Relaxed structures from a DFT study of Y at the Σ3 (111)[1-10] symmetric tilt grain boundary in fcc Cu

They can include metastable forms and reference structures, such as a clean host or a free molecule. Learned potentials proposed many of the starting structures, and made any amorphous part.

A periodic cell (Cu143Y), relaxed in r2SCAN with the first 12 atoms held:
144
Lattice="7.5851 -4.3793 0 7.5851 4.3793 0 0 0 24.7719" pbc="T T T"
Cu 5.057 -2.19 0
Cu 7.585 -2.19 0
Cu 10.113 -2.19 0
Cu 1.264 0 0
Cu 3.793 0 0
Cu 6.321 0 0
Cu 8.849 0 0
Cu 11.378 0 0
Cu 13.906 0 0
Cu 5.057 2.19 0
Cu 7.585 2.19 0
Cu 10.113 2.19 0
Cu 6.314 -2.916 2.055
Cu 8.844 -2.917 2.054
Cu 2.521 -0.726 2.054
Cu 5.051 -0.727 2.058
Cu 7.579 -0.726 2.058
Cu 10.108 -0.727 2.058
Cu 12.636 -0.726 2.058
Cu 3.788 1.464 2.055
Cu 6.315 1.463 2.058
Cu 8.843 1.462 2.055
Cu 11.372 1.463 2.058
Cu 7.58 3.653 2.054
Cu 7.572 -3.642 4.103
Cu 3.777 -1.451 4.103
Cu 6.307 -1.453 4.111
Cu 8.838 -1.458 4.104
Cu 11.368 -1.452 4.111
Cu 2.519 0.738 4.104
Cu 5.047 0.738 4.11
Cu 7.574 0.734 4.111
Cu 10.102 0.734 4.11
Cu 12.629 0.738 4.111
Cu 6.313 2.928 4.104
Cu 8.838 2.924 4.104
Cu 1.249 0.009 6.146
Cu 5.024 -2.171 6.155
Cu 7.565 -2.181 6.158
Cu 10.103 -2.18 6.158
Cu 3.779 0.012 6.158
Cu 6.306 0.008 6.176
Cu 8.834 -0.01 6.156
Cu 11.363 0.009 6.176
Cu 13.888 0.013 6.158
Cu 5.058 2.208 6.156
Cu 7.572 2.194 6.158
Cu 10.096 2.195 6.158
Cu 6.26 -2.885 8.178
Cu 8.829 -2.906 8.191
Cu 2.51 -0.72 8.192
Cu 5.023 -0.709 8.237
Cu 7.564 -0.736 8.239
Cu 10.096 -0.735 8.239
Cu 12.636 -0.709 8.239
Cu 8.829 1.425 8.181
Cu 3.812 1.494 8.181
Cu 6.317 1.477 8.239
Cu 11.343 1.478 8.237
Cu 7.563 3.66 8.191
Cu 7.487 -3.593 10.168
Cu 2.575 0.784 10.17
Cu 8.825 2.851 10.17
Cu 8.824 -1.496 10.325
Cu 3.726 -1.422 10.325
Cu 6.259 -1.433 10.289
Cu 11.39 -1.434 10.291
Cu 7.569 0.706 10.291
Cu 10.081 0.707 10.289
Cu 5.061 0.77 10.289
Cu 12.587 0.77 10.289
Cu 6.339 2.959 10.325
Cu 4.993 -2.153 12.387
Cu 7.454 -2.082 12.386
Cu 10.186 -2.081 12.387
Y 1.234 0.017 12.387
Cu 6.29 0.016 12.386
Cu 8.82 -0.023 12.386
Cu 11.348 0.018 12.386
Cu 3.89 0.06 12.386
Cu 13.747 0.06 12.386
Cu 7.527 2.073 12.387
Cu 10.11 2.075 12.386
Cu 5.062 2.226 12.386
Cu 8.825 -1.495 14.448
Cu 3.726 -1.421 14.447
Cu 6.339 2.958 14.448
Cu 6.26 -1.434 14.483
Cu 11.39 -1.434 14.482
Cu 7.569 0.706 14.482
Cu 10.082 0.706 14.482
Cu 5.062 0.769 14.482
Cu 12.589 0.77 14.483
Cu 7.487 -3.593 14.606
Cu 2.576 0.784 14.602
Cu 8.827 2.851 14.602
Cu 5.023 -0.709 16.535
Cu 7.564 -0.737 16.534
Cu 10.096 -0.735 16.534
Cu 12.637 -0.708 16.534
Cu 6.317 1.477 16.534
Cu 11.343 1.478 16.535
Cu 6.262 -2.885 16.596
Cu 8.831 -2.906 16.582
Cu 2.511 -0.72 16.58
Cu 8.83 1.424 16.591
Cu 3.814 1.494 16.591
Cu 7.564 3.658 16.582
Cu 5.024 -2.171 18.618
Cu 7.566 -2.181 18.616
Cu 10.103 -2.18 18.614
Cu 1.249 0.008 18.627
Cu 3.779 0.013 18.613
Cu 6.305 0.008 18.597
Cu 8.834 -0.011 18.616
Cu 11.362 0.009 18.597
Cu 13.889 0.012 18.616
Cu 5.058 2.208 18.616
Cu 7.572 2.193 18.614
Cu 10.095 2.195 18.613
Cu 7.572 -3.642 20.669
Cu 6.307 -1.452 20.662
Cu 8.837 -1.457 20.669
Cu 11.368 -1.452 20.661
Cu 3.775 -1.45 20.669
Cu 2.518 0.738 20.668
Cu 5.046 0.739 20.661
Cu 7.574 0.734 20.661
Cu 10.101 0.735 20.661
Cu 12.628 0.738 20.662
Cu 6.313 2.929 20.669
Cu 8.837 2.924 20.668
Cu 6.313 -2.915 22.717
Cu 8.843 -2.916 22.718
Cu 2.52 -0.725 22.718
Cu 5.05 -0.726 22.715
Cu 7.578 -0.726 22.714
Cu 10.107 -0.726 22.715
Cu 12.635 -0.726 22.714
Cu 3.787 1.465 22.718
Cu 6.314 1.464 22.714
Cu 8.842 1.462 22.718
Cu 11.371 1.463 22.715
Cu 7.579 3.653 22.718

A periodic cell (Cu143Y), relaxed in r2SCAN with the first 12 atoms held:
144
Lattice="7.5851 -4.3793 0 7.5851 4.3793 0 0 0 24.7719" pbc="T T T"
Cu 5.057 -2.19 0
Cu 7.585 -2.19 0
Cu 10.113 -2.19 0
Cu 1.264 0 0
Cu 3.793 0 0
Cu 6.321 0 0
Cu 8.849 0 0
Cu 11.378 0 0
Cu 13.906 0 0
Cu 5.057 2.19 0
Cu 7.585 2.19 0
Cu 10.113 2.19 0
Cu 6.314 -2.915 2.059
Cu 8.842 -2.915 2.055
Cu 2.523 -0.728 2.055
Cu 5.047 -0.724 2.053
Cu 7.578 -0.726 2.059
Cu 10.108 -0.731 2.054
Cu 12.638 -0.726 2.06
Cu 3.789 1.464 2.055
Cu 6.316 1.464 2.058
Cu 8.844 1.461 2.06
Cu 11.371 1.461 2.058
Cu 7.583 3.655 2.054
Cu 7.573 -3.639 4.108
Cu 3.78 -1.457 4.107
Cu 8.835 -1.454 4.108
Cu 11.372 -1.454 4.108
Cu 6.294 -1.444 4.103
Cu 2.518 0.736 4.097
Cu 5.048 0.739 4.107
Cu 7.575 0.736 4.12
Cu 10.103 0.718 4.104
Cu 12.632 0.736 4.12
Cu 6.326 2.934 4.104
Cu 8.841 2.921 4.108
Cu 7.531 -2.158 6.13
Cu 10.098 -2.179 6.144
Cu 1.247 0.008 6.144
Cu 3.779 0.008 6.143
Cu 5.079 2.22 6.132
Cu 10.098 2.155 6.132
Cu 5.028 -2.176 6.183
Cu 6.295 0.017 6.183
Cu 8.832 -0.006 6.184
Cu 11.365 -0.006 6.184
Cu 13.902 0.018 6.184
Cu 7.584 2.203 6.184
Cu 8.758 -2.867 8.126
Cu 2.511 -0.8 8.127
Cu 3.844 1.51 8.127
Cu 6.276 -2.889 8.24
Cu 7.536 -0.707 8.24
Cu 12.653 -0.708 8.24
Cu 8.836 1.439 8.241
Cu 11.354 1.438 8.239
Cu 6.328 1.491 8.239
Cu 10.094 -0.757 8.264
Cu 5.008 -0.702 8.263
Cu 7.598 3.68 8.264
Cu 7.435 -3.633 10.331
Cu 3.828 -1.557 10.328
Cu 6.295 -1.445 10.332
Cu 8.76 -1.339 10.331
Cu 11.421 -1.337 10.33
Y 2.504 0.743 10.344
Cu 5.159 0.747 10.328
Cu 7.56 0.742 10.327
Cu 10.09 0.74 10.332
Cu 12.618 0.744 10.327
Cu 8.764 2.82 10.33
Cu 6.3 2.934 10.332
Cu 5.053 -2.189 12.424
Cu 7.584 -2.189 12.412
Cu 6.318 0.002 12.424
Cu 8.819 0.046 12.425
Cu 11.35 0.046 12.423
Cu 13.851 0.002 12.425
Cu 4.998 2.187 12.41
Cu 7.531 2.19 12.423
Cu 10.086 2.241 12.41
Cu 10.083 -2.079 12.536
Cu 1.153 -0.03 12.536
Cu 3.846 -0.031 12.537
Cu 7.542 -3.622 14.526
Cu 3.768 -1.472 14.523
Cu 6.289 -1.442 14.489
Cu 8.804 -1.437 14.526
Cu 11.377 -1.437 14.523
Cu 2.506 0.742 14.507
Cu 7.562 0.742 14.494
Cu 10.09 0.732 14.488
Cu 12.619 0.743 14.494
Cu 5.055 0.757 14.523
Cu 6.307 2.938 14.488
Cu 8.829 2.908 14.523
Cu 6.296 -2.903 16.561
Cu 8.832 -2.91 16.562
Cu 2.511 -0.722 16.561
Cu 5.035 -0.718 16.557
Cu 7.558 -0.718 16.561
Cu 10.096 -0.724 16.559
Cu 12.633 -0.716 16.56
Cu 3.776 1.47 16.561
Cu 6.31 1.476 16.56
Cu 8.833 1.46 16.56
Cu 11.357 1.46 16.56
Cu 7.571 3.661 16.559
Cu 5.038 -2.179 18.612
Cu 7.569 -2.181 18.613
Cu 10.098 -2.182 18.614
Cu 1.25 0.009 18.614
Cu 3.776 0.009 18.613
Cu 6.302 0.01 18.612
Cu 8.834 0.006 18.612
Cu 11.361 0.006 18.612
Cu 13.893 0.01 18.612
Cu 5.042 2.2 18.611
Cu 7.571 2.2 18.612
Cu 10.097 2.197 18.611
Cu 7.574 -3.643 20.665
Cu 3.779 -1.453 20.665
Cu 6.308 -1.453 20.666
Cu 8.838 -1.454 20.665
Cu 11.366 -1.453 20.665
Cu 2.516 0.737 20.665
Cu 5.044 0.738 20.665
Cu 7.573 0.737 20.661
Cu 10.101 0.736 20.667
Cu 12.629 0.737 20.661
Cu 6.309 2.927 20.667
Cu 8.837 2.926 20.665
Cu 6.314 -2.917 22.715
Cu 8.843 -2.916 22.716
Cu 2.521 -0.725 22.716
Cu 5.049 -0.726 22.716
Cu 7.579 -0.725 22.715
Cu 10.107 -0.727 22.716
Cu 12.634 -0.725 22.715
Cu 3.785 1.463 22.716
Cu 6.315 1.463 22.716
Cu 8.841 1.464 22.715
Cu 11.372 1.464 22.716
Cu 7.579 3.653 22.716

A slab (Cu143Y), relaxed in r2SCAN with the first 12 atoms held:
144
Lattice="7.5851 -4.3793 0 7.5851 4.3793 0 0 0 35.64" pbc="T T F"
Cu 5.057 -2.19 18.85
Cu 7.586 -2.19 18.85
Cu 10.114 -2.19 18.85
Cu 1.265 0 18.85
Cu 3.793 0 18.85
Cu 6.322 0 18.85
Cu 8.85 0 18.85
Cu 11.378 0 18.85
Cu 13.907 0 18.85
Cu 5.057 2.189 18.85
Cu 7.586 2.189 18.85
Cu 10.114 2.189 18.85
Y 1.262 0.001 5.571
Cu 5.066 -2.194 6.463
Cu 7.557 -2.119 6.499
Cu 10.137 -2.117 6.495
Cu 3.864 -0.012 6.499
Cu 6.319 0.001 6.471
Cu 8.848 0.014 6.463
Cu 11.376 0.001 6.471
Cu 13.831 -0.011 6.499
Cu 7.535 2.133 6.495
Cu 10.16 2.134 6.499
Cu 5.044 2.185 6.463
Cu 7.596 -3.656 8.468
Cu 3.786 -1.456 8.533
Cu 6.306 -1.454 8.54
Cu 8.848 -1.463 8.533
Cu 11.388 -1.456 8.54
Cu 2.511 0.723 8.466
Cu 5.064 0.74 8.54
Cu 7.587 0.719 8.54
Cu 10.109 0.718 8.54
Cu 12.63 0.74 8.54
Cu 6.323 2.923 8.533
Cu 8.847 2.938 8.465
Cu 6.328 -2.924 10.579
Cu 8.851 -2.925 10.564
Cu 2.525 -0.728 10.564
Cu 5.055 -0.73 10.595
Cu 7.588 -0.732 10.594
Cu 10.113 -0.732 10.594
Cu 12.646 -0.731 10.594
Cu 3.787 1.456 10.578
Cu 6.323 1.461 10.594
Cu 8.85 1.467 10.578
Cu 11.378 1.462 10.595
Cu 7.59 3.651 10.564
Cu 7.586 -2.191 12.646
Cu 10.109 -2.19 12.646
Cu 1.262 0.001 12.634
Cu 3.787 0 12.646
Cu 13.907 0 12.646
Cu 7.583 2.194 12.646
Cu 10.111 2.195 12.646
Cu 5.059 -2.191 12.653
Cu 6.319 0.001 12.655
Cu 8.848 0.005 12.653
Cu 11.376 0.001 12.655
Cu 5.051 2.189 12.653
Cu 7.585 -3.649 14.712
Cu 3.791 -1.459 14.715
Cu 6.321 -1.459 14.717
Cu 8.847 -1.457 14.715
Cu 11.373 -1.459 14.717
Cu 2.524 0.73 14.712
Cu 5.052 0.73 14.717
Cu 7.582 0.734 14.717
Cu 10.112 0.734 14.717
Cu 12.642 0.729 14.717
Cu 6.318 2.921 14.715
Cu 8.847 2.923 14.712
Cu 6.32 -2.919 16.779
Cu 8.847 -2.917 16.779
Cu 2.526 -0.728 16.779
Cu 5.055 -0.729 16.78
Cu 7.583 -0.727 16.78
Cu 10.11 -0.727 16.78
Cu 12.639 -0.729 16.78
Cu 3.788 1.461 16.779
Cu 6.317 1.462 16.78
Cu 8.847 1.463 16.779
Cu 11.376 1.461 16.78
Cu 7.582 3.651 16.779
Cu 6.323 -2.92 20.92
Cu 8.851 -2.92 20.92
Cu 2.53 -0.73 20.92
Cu 5.058 -0.73 20.92
Cu 7.587 -0.73 20.92
Cu 10.115 -0.73 20.92
Cu 12.643 -0.731 20.92
Cu 3.794 1.459 20.92
Cu 6.322 1.459 20.92
Cu 8.851 1.46 20.92
Cu 11.379 1.459 20.92
Cu 7.586 3.649 20.92
Cu 7.587 -3.65 22.986
Cu 3.795 -1.46 22.986
Cu 6.323 -1.461 22.985
Cu 8.851 -1.46 22.986
Cu 11.379 -1.46 22.985
Cu 2.53 0.729 22.986
Cu 5.058 0.729 22.986
Cu 7.587 0.729 22.986
Cu 10.115 0.73 22.986
Cu 12.644 0.729 22.985
Cu 6.323 2.919 22.986
Cu 8.851 2.919 22.986
Cu 5.059 -2.19 25.051
Cu 7.587 -2.19 25.051
Cu 10.115 -2.19 25.051
Cu 1.266 0 25.052
Cu 3.794 0 25.051
Cu 6.322 0 25.051
Cu 8.851 0 25.051
Cu 11.379 0 25.051
Cu 13.908 0 25.051
Cu 5.058 2.189 25.051
Cu 7.587 2.189 25.051
Cu 10.115 2.19 25.051
Cu 6.321 -2.919 27.111
Cu 8.849 -2.918 27.111
Cu 2.528 -0.729 27.111
Cu 5.057 -0.729 27.111
Cu 7.585 -0.729 27.11
Cu 10.113 -0.729 27.11
Cu 12.641 -0.729 27.11
Cu 3.792 1.461 27.111
Cu 6.32 1.461 27.11
Cu 8.849 1.461 27.111
Cu 11.378 1.461 27.111
Cu 7.585 3.65 27.111
Cu 7.587 -3.65 29.153
Cu 3.794 -1.46 29.153
Cu 6.323 -1.46 29.153
Cu 8.851 -1.46 29.153
Cu 11.38 -1.46 29.153
Cu 2.53 0.73 29.153
Cu 5.059 0.73 29.153
Cu 7.587 0.73 29.153
Cu 10.115 0.73 29.153
Cu 12.644 0.729 29.153
Cu 6.323 2.919 29.153
Cu 8.851 2.919 29.153
